Simulation summary

Ir growth on Ir(111) by thermal ALD, half-cycle A: IrCl3, half-cycle B: SiH4, doses: 10 Pa for 2 s then 100 Pa for 10 s, with 5 s purges; a mean-field microkinetic model on optB88-vdW//rev-vdW-DF2 (worse than guessing on published processes) (remark: this model missed its lab check; some by-products' volatility is assumed); minimum ALD-window substrate temperature (50–400 °C scanned) 175 °C; highest temperature of the ALD window, scanned from 50 to 400 °C 250 °C
thermal ALD cycle RhCp(CO)2/purge/N2H4/purge for Rh growth on Rh(211), doses: 10 Pa for 2 s then 100 Pa for 10 s, with 5 s purges; a mean-field microkinetic model on rev-vdW-DF2 (worse than guessing on published processes) (remark: this model missed its lab check; every site acts as a step edge in the model; the precursor already loosens a ligand as it lands; the model has no sink for the precursor's carbon, so any that stays limits growth; rests on which adsorbates are assumed to crowd each other; the precursor may go on decomposing, so the real window may end far lower; the film may be impure); minimum ALD-window substrate temperature (50–400 °C scanned) 350 °C
thermal ALD of Ru on Ru(10-15) from Ru(acac)3, then H2O, doses: 10 Pa for 2 s then 100 Pa for 10 s, with 5 s purges, acac: acetylacetonate; a mean-field microkinetic model on RPBE//rev-vdW-DF2 (worse than guessing on published processes) (remark: this model missed its lab check; every site acts as a step edge in the model; the precursor already loosens a ligand as it lands; the model has no sink for the precursor's carbon, so any that stays limits growth); minimum ALD-window substrate temperature (50–400 °C scanned) 175 °C
thermal ALD of Mo on Mo(110) from Mo(PhEt)2, then O2, then H2, doses: 10 Pa for 2 s then 100 Pa for 10 s then 100 Pa for 10 s, with 5 s purges, PhEt: ethylbenzene; a mean-field microkinetic model on optB88-vdW//rev-vdW-DF2 (worse than guessing on published processes) (remark: this model missed its lab check; the model has no sink for the precursor's carbon, so any that stays limits growth; saturation is unsure, as dense layers rebuild the surface); minimum ALD-window substrate temperature (50–400 °C scanned) 375 °C